DFT results

Q: What does HSE06 ΔSCF on r2SCAN+rVV10 geometries give for an F atom (bonded to Si of the surface; the higher in binding energy of 2 such) of reacted F2 (split into 2 × F (on Si)) on amorphous Si3N4 with NH2 and NH surface densities of 4.3 and 4.3 nm⁻², respectively (adsorption density 0.86 nm⁻²) (remark: its lab check passed, but had no case like this; one small patch, and a learned potential made the glass; the surface is metastable, as it has a lower form; other products may be lower)?
A: The core-level F 1s binding energy (from the vacuum level of the adsorbate-free surface, calibrated to one measured line) is 689.95 eV.

Task: estimate the RPBE on rescaled r2SCAN geometries result for boron trapped by the titanium vacancy in titanium trialuminide (space group I4/mmm) (remark: not checked against measurements; a site further from the vacancy may bind it more).
Answer: log10 of the vacancies per host atom needed to trap half of the B (100 °C) -3.2, log10 of the vacancies per host atom needed to trap half of the B (400 °C) -2.5 and log10 of the vacancies per host atom needed to trap half of the B (800 °C) -2.2

Q: What does HISS give for interstitial silicon near the interface of SiO2 on Si3N4 (6.6 Å into the amorphous Si3N4 from interface 2, bonded to 4 N at charge +4, bonded to 1 H + 2 N + 1 Si at charge -2) (remark: one site in one model; shallow levels aren't counted; includes a wider rearrangement of the stack; the defect moves or rebonds away from this site)?
A: The stable charge with the Fermi level at the VBM of amorphous Si3N4 is 4 e and the stable charge with the Fermi level at the CBM of amorphous Si3N4 is -2 e.

Task: estimate the HSE06 on r2SCAN+rVV10 geometries result for wurtzite Al0.67Sc0.33N with O on 12.5% of the anion sites and compensating vacancies on 4.17% of the cation sites (stress-free, one quasi-random Al30Sc16N42O6 cell, uniform polarization reversal through the layered hexagonal structure).
Answer: calculated band gap (at the transition state) 3.29 eV